{"formula": "low-density amorphous InGaZnO4 (5.53 g/cm³)", "case": "Ga atom (bonded to 4 O; 3.30 Å from the defect) at an O vacancy (charge +2; the missing O was bonded to 2 In, 1 Ga and 1 Zn; nearest metals Zn at 2.2 Å, In at 2.5 Å, In at 2.6 Å, Ga at 3.0 Å and Ga at 3.3 Å)", "xc": "r²SCAN", "remark": "such values missed their lab check; a learned potential made the glass; includes a lasting rearrangement of the glass", "C_Q(⁷¹Ga) [MHz]": -29.6, "asymmetry ηQ of the quadrupole coupling tensor": 0.63}
{"formula": "surface-hydroxylated m-HfO2(-111) (2.3 OH_t and 2.3 OH_br per nm²)", "case": "surface O atom (bonded to Hf, and to Si of the adsorbate; accepting an H bond from O; level with the adsorbate-free surface's top heavy atom) beside the adsorbed product of the step O-H* + Si(nPr)(OMe)3 → O-Si(nPr)(OMe)2* + MeOH, adsorbed at an areal density of 0.76/nm²", "xc": "HSE06 ΔSCF on r²SCAN+rVV10 geometries", "remark": "its lab check passed, but had no case like this; the product may have lower forms", "oxygen 1s ionisation energy referred to the adsorbate-free surface's vacuum level after calibration against a single measured line [eV]": 535.07, "oxygen 1s core-electron binding energy shift (ΔCEBE) from the same level in the substrate [eV]": -0.13}
{"formula": "lone Ge ad-atom on Co(0001)", "xc": "RPBE", "remark": "not checked against measurements", "adatom binding energy relative to the free atom (negative = bound) [eV]": -3.759}
{"formula": "the reaction CH3C(C)C(CH2)O* + O* → CH3C(C)C(CH)O* + OH* on Ru(0001)", "xc": "optB88-vdW//rev-vdW-DF2", "remark": "the same calculation in rev-vdW-DF2 missed its lab check", "activation energy Ea (reference: reactants adsorbed separately) [eV]": 1.96}
{"formula": "an isolated pair of neutral Cl and Nb atoms", "case": "lowest electronic state found, relative to the separate atoms", "xc": "scalar-relativistic LDA", "remark": "not checked against measurements", "interaction energy ΔE_int at 2 Å [eV]": -4.610}
{"formula": "gas-phase reaction ZrCl3I⁻ → ZrCl2I + Cl⁻", "xc": "ωB97M-V//ωB97X-D3(BJ)", "remark": "not checked against measurements", "energy of dissociation at 0 K [eV]": 3.12}
{"formula": "Ge", "sg": "Fd-3m", "case": "ordered alloy formed by replacing 1 out of every 16 Ge atoms with Ti, neutral Ge15Ti supercell, space group F-43m, uniaxial tension along [111], all other stress components relaxed", "xc": "r²SCAN", "transverse strain along [1-10] at 15% tensile strain [%]": -2.5, "transverse strain along [1-10] at 17.5% tensile strain [%]": -3.0, "transverse strain along [1-10] at 18.6% tensile strain [%]": -3.2, "transverse strain along [1-10] at 20% tensile strain [%]": -3.4}
{"formula": "hydroxylated (-111) face of monoclinic-phase ZrO2 bearing 4.5 bridging OH groups per square nanometer", "case": "C atom (in C3H5O2; bonded to 3 H and C) of reacted EtCOOH (split into C3H5O2 (on Zr) and H (on O)), adsorbed at an areal density of 0.75/nm²", "xc": "PBEsol ΔSCF on r²SCAN+rVV10 geometries", "remark": "not checked against measurements; other products may be lower", "core-level C 1s binding-energy shift (relative to C bonded to 3 H and C in gaseous EtCOOH) [eV]": -1.42}
{"formula": "Ga on Hf's site near the interface of amorphous HfO2 on amorphous InGaZn4O7", "case": "3.8 Å into the amorphous HfO2 from interface 1, at a site bonded to 7 O", "xc": "HSE", "remark": "one site in one model; includes a wider rearrangement of the stack; its depth differs with its charge; this method missed its lab check", "+1/-1 CTL referenced to the VBM of amorphous InGaZn4O7 [eV]": 1.62, "(+1/-1) charge transition level below the CBM of amorphous InGaZn4O7 [eV]": 0.85, "+1/-1 CTL referenced to the VBM of amorphous HfO2 [eV]": 1.43, "(+1/-1) charge transition level below the CBM of amorphous HfO2 [eV]": 4.12}
{"formula": "gas-phase reaction MnCl(CO)5 → MnCl(CO)4 + CO", "xc": "a collision-limit estimate on ωB97M-V//PBE0-D3(BJ)", "remark": "not checked against measurements", "maximum possible log10 k∞ at 200 °C, k∞ in s⁻¹": 6.9, "maximum possible log10 k∞ at 300 °C, k∞ in s⁻¹": 8.9, "maximum possible log10 k∞ at 400 °C, k∞ in s⁻¹": 10.3}
{"formula": "BBB* → B2* + B* on Mo(110)", "xc": "harmonic transition-state theory on r²SCAN+rVV10//rev-vdW-DF2", "remark": "the same calculation in rev-vdW-DF2 missed its lab check on barriers; a much lower path may exist", "200 °C forward rate constant, log10(k/s⁻¹)": 0.1, "300 °C forward rate constant, log10(k/s⁻¹)": 2.4, "400 °C forward rate constant, log10(k/s⁻¹)": 4.0, "log10 of the site-normalized backward rate constant in s⁻¹ at unit coverages, 300 °C": 8.1}
{"formula": "gas-phase reaction CF2CCHCCF → CF2CCCCF + H", "xc": "RPBE//PBE0-D3(BJ)", "reaction enthalpy ΔrH at T = 298 K [kJ mol⁻¹]": 303.2}
{"formula": "the gas-phase reaction BHF2 → BF2 + H", "xc": "PBE0-D3(BJ)", "remark": "not checked against measurements", "reaction enthalpy ΔrH at T = 298 K [kJ mol⁻¹]": 435.2, "reaction entropy change, ΔSr, at 298 K and 1 bar [J/(mol K)]": 117}
{"formula": "hydroxylated α-cristobalite SiO2(101) (single silanols, 4.9 OH/nm²)", "case": "surface O atom (bonded to Si, and to Zr of the adsorbate; 0.4 Å below the adsorbate-free surface's top heavy atom) beside the adsorbed product of the step O-Zr(NMe2)3* + H2O → O-Zr(NMe2)2(OH)* + HNMe2 (earlier: Zr(NMe2)4 binds at O-H and loses NMe2 as HNMe2), adsorbed at an areal density of 0.61/nm²", "xc": "HSE06 ΔSCF on r²SCAN+rVV10 geometries", "remark": "its lab check passed, but had no case like this; the product may have lower forms", "oxygen 1s ionisation energy referred to the adsorbate-free surface's vacuum level after calibration against a single measured line [eV]": 536.81, "oxygen 1s core-electron binding energy shift (ΔCEBE) from the same level in the substrate [eV]": -1.15}
{"formula": "the gas-phase dissociation InBr3(SMe2)⁻ → InBr2(SMe2) + Br⁻", "xc": "ωB97M-V//ωB97X-D3(BJ)", "remark": "not checked against measurements", "energy of dissociation at 0 K [eV]": 1.78}
{"formula": "splitting of SiI3CH3* into CH3* and SiI3* on the C54-TiSi2(111) surface with silicon as the outermost layer", "xc": "harmonic transition-state theory on RPBE//rev-vdW-DF2", "remark": "only an estimate, as no saddle converged", "log10 of the site-normalized backward rate constant in s⁻¹ at unit coverages, 300 °C": -0.4, "log10 of the reaction probability per incident gas molecule at 300 °C": -19.7}